First-principles data

compound & space group & functional & result \\
\hline
Al1 Si2 Y6 & No. 71 & DFT (r2SCAN) & maximum ρλ over the transport axes 55.1 ×10⁻¹⁶ Ω m²; transport spin polarization -3 % \\
As1 B5 Ni12 & No. 71 & DFT (r2SCAN) & maximum ρλ over the transport axes 18.6 ×10⁻¹⁶ Ω m² \\